Computed values

formula; system; method; remark; result
bare TiN(100) slab; "reaction ZrCl4 → ZrCl3* + Cl* at a full inhibitor layer of aniline (bound by aniline → C6H6N* + ½ H2; 4.5 per nm²), supercell area of 1.78 nm²"; rev-vdW-DF2//r2SCAN+rVV10; "not checked against measurements; other bonds change too; the inhibitors move aside, over an unknown barrier; the top may be a constrained point on the way into the layer"; "E_TS − E(separated reactants) 1.39 eV; TS energy on the inhibited surface relative to that on the uninhibited surface, each at its best site 3.36 eV"
clean Ru(0001) surface; "reaction HfCl4 → HfCl4* (between the inhibitors) at a full inhibitor layer of butyltrihydroxysilane (bound by Si(nBu)(OH)3 → SiC4H11O3* + ½ H2; 5.1 per nm²), less one molecule per cell,, lateral cell area 1.57 nm², under 10 Pa of gas"; transition-state theory on rev-vdW-DF2//r2SCAN+rVV10; "not checked against measurements; from a constrained structure, not a true saddle; the reference layer relaxed to a lower form; the top may be a constrained point on the way into the layer; with estimated vibrations"; "common logarithm of the net per-site reaction rate in s⁻¹ at 150 °C, competition from other reactions ignored -8.2; common logarithm of the net per-site reaction rate in s⁻¹ at 250 °C, competition from other reactions ignored -6.7; common logarithm of the net per-site reaction rate in s⁻¹ at 350 °C, competition from other reactions ignored -5.7"
amorphous HfO2 surface with an OH density of 6.7 nm⁻²; "methoxo(methyl)bis(methylcyclopentadienyl)hafnium adsorbed on a full inhibitor layer of ethanol (bound by EtOH + OH* → C2H5O* + H2O; 5.9 per nm²), supercell area of 1.19 nm²"; r2SCAN+rVV10; "not checked against measurements; one patch of a glass that a learned potential made"; molecular ΔE_ads (negative for binding) -0.84 eV
amorphous SiO2 surface with an OH density of 4.1 nm⁻²; "(cyclopentadienyl)tris(dimethylamido)hafnium adsorbed on a full inhibitor layer of octylphosphonic acid (bound by OctPO3H2 + OH* → PC8H18O3* + H2O; 4.1 per nm²), less one molecule per cell,, lateral cell area 1.45 nm², under 10 Pa of gas"; transition-state theory on ωB97M-V//r2SCAN+rVV10; "not checked against measurements; one patch of a glass that a learned potential made; the reference layer relaxed to a lower form; the slab has a lower form; with estimated vibrations"; log₁₀ of the equilibrium fractional surface coverage of the undissociated molecule at 250 °C, reactions excluded -6.4
(2×1) oxygen-covered W(110) surface (½ ML in threefold sites); MoOCl4 adsorbed, supercell area of 1.13 nm²; transition-state theory on r2SCAN+rVV10; "not checked against measurements; a structure isn't fully relaxed; includes a rearrangement of the surface"; "Arrhenius E_des for intact molecular desorption at 250 °C 2.85 eV; log10 of the pre-exponential factor for molecular desorption in s⁻¹ at 250 °C 18.6; decadic logarithm of the molecular desorption rate constant in s⁻¹ at 150 °C -15.4; decadic logarithm of the molecular desorption rate constant in s⁻¹ at 250 °C -8.9; decadic logarithm of the molecular desorption rate constant in s⁻¹ at 350 °C -4.5; decadic logarithm of the molecular desorption rate constant in s⁻¹ at 450 °C -1.3"
amorphous MoO3 with 4.1 OH per nm² (a model of molybdenum's native oxide); "reaction O-H* + Hf(NMe2)4 → O-Hf(NMe2)3* + HNMe2 (Hf(NMe2)4 = tetrakis(dimethylamido)hafnium) at a full inhibitor layer of 3-hexyne (bound by hexyne + H* → C6H11*; 2.7 per nm²), less one molecule per cell,, 1.46 nm² cell, gas at 10 Pa"; transition-state theory on r2SCAN+rVV10; "not checked against measurements; a surface atom is drawn up, over an unknown barrier; one patch of a glass that a learned potential made; with estimated vibrations"; "Arrhenius-form activation energy for release of the gaseous product from the surface at 250 °C 0.65 eV; log10(ν_des / s⁻¹) of the gaseous product at 250 °C 18.8; log10(k_des/s⁻¹) of the gaseous product at 250 °C 12.5"
bare Cu(111); reaction Mo(PhEt)2 → MoC8H10* + C8H10* (Mo(PhEt)2 = bis(ethylbenzene)molybdenum), 1.48 nm² cell, gas at 10 Pa; transition-state theory on r2SCAN+rVV10; "this method missed its lab check on sticking probabilities; crowded by its periodic images; the adsorbed molecule is an ion; the path was followed in a higher electronic state; the saddle may be that of another motion; with estimated vibrations"; "Arrhenius parameter E_a for the rate constant from the adsorbed state at 250 °C 1.39 eV; log₁₀ of the Arrhenius prefactor for the surface reaction starting from the adsorbed state, in s⁻¹, at 250 °C 12.8; common logarithm of the forward reaction rate coefficient (per second, from the adsorbed state) at 250 °C -0.6"
amorphous Al2O3 surface with an OH density of 7.2 nm⁻²; "reaction C8H11O3Si* + H* → C8H12O3Si at a full inhibitor layer of trimethoxy(phenyl)silane (bound by SiPh(OMe)3 + H* → SiC8H11O2* + CH4O; 1.8 per nm²), supercell area of 1.11 nm²"; transition-state theory on ωB97M-V//r2SCAN+rVV10; "r2SCAN+rVV10 missed its lab check on layers' densities and losses; one patch of a glass that a learned potential made; the slab has a lower form"; "common logarithm of the net per-site reaction rate in s⁻¹ at 150 °C, competition from other reactions ignored -3.1; common logarithm of the net per-site reaction rate in s⁻¹ at 250 °C, competition from other reactions ignored 1.5; common logarithm of the net per-site reaction rate in s⁻¹ at 350 °C, competition from other reactions ignored 4.5; common logarithm of the net per-site reaction rate in s⁻¹ at 450 °C, competition from other reactions ignored 6.7"
a-Si3N4 slab terminated by NH2 (4.3 nm⁻²) and NH (4.3 nm⁻²); "H2O adsorbed on a full inhibitor layer of 1,2,4-triazole (bound by triazole + NH2* → C2H2N3* + NH3; 3.4 per nm²), supercell area of 1.16 nm²"; r2SCAN+rVV10; "one patch of a glass that a learned potential made; the slab has a lower form"; "dipole moment change per cell upon adsorption (positive end outward = positive) 0.35 e Å; shift in the adsorption energy due to zero-point vibrations 0.11 eV; entropy of adsorption in the harmonic approximation at 250 °C and 1 bar -154 J/(mol K)"
wurtzite ZnO(0001) surface hydroxylated with 5.6 OH/nm² at bridging sites; reaction O-H* + RuCp2 → O-Ru(C5H5)* + CpH (RuCp2 = bis(cyclopentadienyl)ruthenium), supercell area of 1.08 nm²; HSE06-D3(BJ)//r2SCAN+rVV10; "not checked against measurements; the polar slab has an unscreened field"; "E(adsorbed products) − E(separated reactants) 0.75 eV; overall energy change of reaction from isolated reactants to isolated products 1.56 eV; desorption energy of the gaseous by-product 0.81 eV"
a-WO3 surface (4.1 OH nm⁻²) representing the native oxide of tungsten; reaction O-H* + Si(nPr)(OMe)3 → O-Si(nPr)(OMe)2* + MeOH (Si(nPr)(OMe)3 = trimethoxy(propyl)silane), lateral cell area 1.46 nm², under 10 Pa of gas; transition-state theory on HSE06-D3(BJ)//r2SCAN+rVV10; "r2SCAN+rVV10 missed its lab check on sticking probabilities; a higher saddle may lie on the way; an approximate top, which may be no true saddle; one patch of a glass that a learned potential made; with estimated vibrations"; "common logarithm of the net per-site reaction rate in s⁻¹ at 150 °C, competition from other reactions ignored 0.3; common logarithm of the net per-site reaction rate in s⁻¹ at 250 °C, competition from other reactions ignored -0.7; common logarithm of the net per-site reaction rate in s⁻¹ at 350 °C, competition from other reactions ignored -1.3; common logarithm of the net per-site reaction rate in s⁻¹ at 450 °C, competition from other reactions ignored -1.7"
4H-SiC(0001) with 1 ML of H (one atop each surface Si); reaction Si-H* + Hf(MeCp)2Me(OMe) → Si-Me* + HfH(MeCp)2(OMe) (Hf(MeCp)2Me(OMe) = methoxo(methyl)bis(methylcyclopentadienyl)hafnium), lateral cell area 0.98 nm², under 10 Pa of gas; transition-state theory on optB88-vdW//r2SCAN+rVV10; "r2SCAN+rVV10 missed its lab check on sticking probabilities; a lower path may exist; on the hexagonally stacked one of this polytype's two terraces; with estimated vibrations"; "common logarithm of the net per-site reaction rate in s⁻¹ at 150 °C, competition from other reactions ignored -25.7; common logarithm of the net per-site reaction rate in s⁻¹ at 250 °C, competition from other reactions ignored -21.6; common logarithm of the net per-site reaction rate in s⁻¹ at 350 °C, competition from other reactions ignored -18.8; common logarithm of the net per-site reaction rate in s⁻¹ at 450 °C, competition from other reactions ignored -16.8"
clean Mo(110) surface; "Mo(CO)6 adsorbed on a full inhibitor layer of benzenethiol (bound by PhSH → C6H5S* + ½ H2; 2.0 per nm²), less one molecule per cell,, lateral cell area 1.54 nm², under 10 Pa of gas"; transition-state theory on r2SCAN+rVV10; "not checked against measurements; the adsorbed molecule has taken so much charge that it has all but reacted; with estimated vibrations"; log₁₀ of the equilibrium fractional surface coverage of the undissociated molecule at 250 °C, reactions excluded 0.0